Simulation summary

Q: What does rigid-ion Morse (force field) give for orthorhombic GeTiO$_4$ (Cmmm)?
A: The V/N is 10 Å³/atom.